When an H atom (neighbours Ga at 1.54 Å (which has 3 O); nearest O at 2.86 and 2.86 Å) at an O vacancy holding one H (charge -1; as H on metal; the missing O was bonded to 3 In and 1 Ga; nearest metals Ga at 1.9 Å, In at 2.6 Å, In at 2.7 Å, In at 3.1 Å and Ga at 3.2 Å) in low-density amorphous structure of InGaZnO4 at 5.53 grams per cubic centimetre is calculated with DFT-r2SCAN (remark: such values missed their lab check, which had only other elements; a learned potential made the glass; metals trap two of the electrons, and in HSE06 such forms are almost never as stable as charge +1; includes a lasting rearrangement of the glass), the quadrupole coupling C_Q of ²H is 0.078 MHz and the field-gradient asymmetry η is 0.03.